Computed values

| Formula | System | Method | ZPE correction [eV] |
|---|---|---|---|
| gaseous FeI(CO)⁺ | quintet, cation of: carbonyliodoiron | ωB97X-D3(BJ) | 0.216 |